Computed values

formula & space group & system & functional & remark & result \\
\hline
SnSSe & P21/m & sheet, 3 layers & PBE+D3(BJ) & - & electron affinity χ 5.24 eV \\
intermetallic AgAuPdSn & Pmn21 & (100)-oriented surface, t_film = 9.4 Å & rSCAN & doubtful: it includes the strain energy of another functional's geometry & surface formation energy 0.73 J/m² \\
alpha-tungsten monoboride & I41/amd & (110)-oriented surface, t_film = 5.6 Å & PBE & - & surface formation energy 2.58 J/m² \\
lanthanum manganese arsenide LaMnAs & P4/nmm & - & PBEsol & - & lattice parameter a 3.997 Å; unit-cell parameter c 7.479 Å; mass per unit volume 7.472 g/cc; mean distance to the closest neighbouring atom 2.613 Å; shortest interatomic distance d_min 2.410 Å \\